First-principles data

At the rev-vdW-DF2 level, an ordered monolayer of the thiol C18H38S (R-SH → RS* + ½ H2, R = octadecyl) on unmodified nickel (111) (Γ = 5.5 molecules nm⁻², 2/cell) (remark: not checked against measurements; uncertain by about 0.2 μB) shows a change in the ferromagnetic slab's spin moment on coating of -0.3 μB per molecule.
According to BEEF-vdW on rev-vdW-DF2 geometries, an ordered monolayer of the carboxylic acid C12H25NO2 (R-COOH → RCOO* + ½ H2, R = 11-aminoundecyl) on unmodified cobalt (0001) (Γ = 4.76 molecules nm⁻², 1/cell) (remark: not checked against measurements; uncertain by about 0.2 μB) has a change in the ferromagnetic slab's spin moment on coating of 0.0 μB per molecule.